Computed values

Compound & Space group & Functional & Remark & Total magnetic moment per atom [Bohr magnetons per atom] \\
\hline
orthorhombic Y$_2$TeO$_6$ & P2$_1$2$_1$2$_1$ & r²SCAN & - & 0.0 \\
Co3CuAl4 & Im-3m & r²SCAN & the magnetic order is undecided & 0.3 \\
tetragonal Pd$_6$AuAl & P4/mmm & r²SCAN & - & 0.0 \\
Sr2TaVO6 & I4/m & r2SCAN+U & - & 0.0 \\
trigonal Ni$_3$Pt$_8$Cu & P$\bar{3}$m1 & r²SCAN & - & 0.0 \\
K3Na9BiNb3O16 & R3m & r²SCAN & - & 0.0 \\
NaInAl2Se4 & I422 & r2SCAN+rVV10 & - & 0.0 \\
LiInO2 & R-3m & r2SCAN+rVV10 & - & 0.0 \\